Simulation summary

## 3C-SiC in F-43m, Sn on Si's site, neutral
r2SCAN + T-matrix and Boltzmann transport results
remark: this method missed its lab check; may not be converged in the phonon mesh; rough, as it's largely extrapolated to long waves
lattice thermal conductivity (LTC) with 1 × 10^21 defects/cm^3 at room temperature: 72.7 W/m·K

## elemental silicon (Si) in Fd-3m, no. 227, Ni interstitial at the (111) intrinsic stacking fault, in the q = 0 charge state
r2SCAN (VASP) results
Bader charge on Ni at the most stable fault site: -0.3 e
distance from Ni to its nearest Si neighbour at the most energetically favourable site in the fault: 2.217 Å
Bader charge of Ni far from the fault: -0.3 e
smallest nickel–silicon separation well away from the fault: 2.290 Å
ΔV<sub>rel</sub> at a site remote from the fault plane: 4.2 Å^3

## the reaction NiHCl* + H* → NiCl* + H2* on Al/Ni-terminated NiAl(110)
optB88-vdW//rev-vdW-DF2 results
remark: the same calculation in rev-vdW-DF2 missed its lab check
E<sub>a</sub> relative to separately adsorbed reactants: 1.08 eV

## gas-phase reaction Hf(vinyl)4 → Hf(vinyl)3 + vinyl
a collision-limit estimate on ωB97M(2)//PBE0-D3(BJ) results
remark: not checked against measurements
log₁₀ of the upper-bound high-pressure-limit rate coefficient in s⁻¹ at 200 °C: -20.1
log₁₀ of the upper-bound high-pressure-limit rate coefficient in s⁻¹ at 300 °C: -13.2
log₁₀ of the upper-bound high-pressure-limit rate coefficient in s⁻¹ at 400 °C: -8.4

## hydroxyl-terminated monoclinic HfO<sub>2</sub>(-111) with 2.3 terminal and 2.3 bridged OH per nm², band of the bend of NH bonded to C and Hf (mixed with the skeletal bend at OH bonded to two Hf; the lower in wavenumber of 2 such; one mode per cell) at the reacting site after the step OH* + aniline → NHPh* + H2O, 1.3 nm² supercell
r2SCAN+rVV10 results
remark: not checked against measurements; the product may have lower forms; less sure, as it couples to atoms that were held
surface-normal component of the infrared intensity per cell: 37 km/mol

## substrate-free Hf<sub>0.5</sub>Zr<sub>0.5</sub>O<sub>2</sub> film 3 cation layers thick, cut parallel to the (-111) plane of the monoclinic P21/c crystal, ordered in alternate Hf and Zr planes, lattice relaxed in the film plane, areas from the initial cut, zero adsorbate coverage
r2SCAN+rVV10 results
remark: this method missed its lab check
Δd_1,2/d<sub>bulk</sub> (cation layers counted from the surface, average of both surfaces): 1.6 %

## α-AlF<sub>3</sub>(01-12), five-coordinated site, ligand transfer F* + SnCl4 → Cl* + SnFCl3, which hands Cl to a top Al atom (originally bonded to 5 F), surface unit cell of 1.92 nm²
ωB97M-V//r2SCAN+rVV10 results
remark: r2SCAN+rVV10 missed its lab check on barriers; a higher saddle may lie on the way; no saddle was found; the ligand ends on another atom
overall barrier including desorption (largest rise from any state to a later one): 2.04 eV

## amorphous InGaZnO<sub>4</sub> quenched at 3 K/ps, O atom (bonded to 1 In, 1 Ga and 1 Zn; 3.20 Å from the defect) at interstitial H (charge -1; as H on metal; nearest metals In at 1.7 Å, Zn at 2.5 Å, Ga at 2.7 Å, Ga at 2.7 Å and Ga at 3.6 Å)
r2SCAN results
remark: such values missed their lab check; a learned potential made the glass; usually not the lowest form at this charge; includes a lasting rearrangement of the glass
C_Q(¹⁷O): 3.21 MHz
η (EFG): 0.72